{"compound": "α-GaN", "system": "Li-Mg pair (LiGa–MgGa), charge -1, spin 1, about Cs symmetry, nucleus: Ga with 4 N at 1.95 Å, 5.99 Å from the atom with the most spin", "method": "PBEsol on HSE06 geometries", "⁶⁹Ga nuclear quadrupole coupling eQV_zz/h [MHz]": 0.17, "N↑ − N↓ in the atom's Voronoi cell [electrons]": -0.001}